{"compound": "gaseous RuO2(OH)2⁻", "system": "anion of: dihydroxodioxoruthenium", "method": "ωB97M-V//ωB97X-D3(BJ)", "spin multiplicity of the ground state": 2}
{"compound": "cubic diamond (C)", "system": "Mg_C-O_C, charge -2, atom: Mg with 1 O at 1.72 Å and 10 C at 1.85 to 2.58 Å, part of the defect", "method": "HSE06 ΔSCF on r2SCAN geometries", "remark": "such values missed their lab check, which had only other elements; the frozen core may make Mg's shifts 10 to 20% too large", "Mg 2p core-level shift with respect to Mg_C in the -2 charge state [eV]": 1.04}
{"compound": "hydrogen-terminated silicon (111) surface with a single hydrogen atom on every outermost silicon atom", "system": "ordered monolayer of the alkene C14H28 (Si-H* + R-CH=CH2 → Si-CH2CH2R*, R = dodecyl), surface density 5.21 molecules per nm², 2 in each cell", "method": "BEEF-vdW on rev-vdW-DF2 geometries", "remark": "this kind of calculation missed its lab check; such changes were mostly too negative", "Φ_coated − Φ_uncoated (step in E_vac at zero band bending) [eV]": -0.93}
{"compound": "near-interface Si dangling bond with three O back-bonds at SiO2/Si-strained Si0.5Ge0.5(001)", "system": "3.6 Å into the amorphous SiO2 from interface 2, total charge 0, reaction: Si• + HCl → Si-Cl + H", "method": "r2SCAN+rVV10 + transition-state theory with a kT/h prefactor", "remark": "one path at one site in one model; an end point may not be fully relaxed; not checked against measurements", "log₁₀ of the forward reaction rate (s⁻¹) including zero-point energy at 125 °C": 9.5, "log₁₀ of the forward reaction rate (s⁻¹) including zero-point energy at 400 °C": 11.1, "log10 kr (s⁻¹, ZPE-corrected, T = 125 °C)": 2.7, "log10 kr (s⁻¹, ZPE-corrected, T = 400 °C)": 7.1}